DFT results

Formula & Case & Theory & Remark & Result \\
\hline
Si at the Σ11 (113)[1-10] symmetric tilt grain boundary in fcc Al & substituting for Al, 7.56 solute atoms per nm² & r2SCAN & - & minimum Si–Al separation 2.58 angstrom; shortest Si-Si contact 2.82 angstrom; segregation-induced normal expansion of the grain boundary, relative to the undecorated boundary -0.17 angstrom \\
Si substituting for Sc at the Σ5 (310)[001] symmetric tilt grain boundary in L12 Al3Sc & 1.89 solute atoms per nm² & r2SCAN & the solute changed the boundary's structure & minimum Si–Al separation 2.48 angstrom; minimum Si–Sc separation 2.69 angstrom; segregation-induced normal expansion of the grain boundary, relative to the undecorated boundary 0.17 angstrom \\